We ran DFT (r2SCAN) on the (20-23) surface plane of Sn2Mo (space group P6222, No. 180) and found that its WF is 4.3 eV.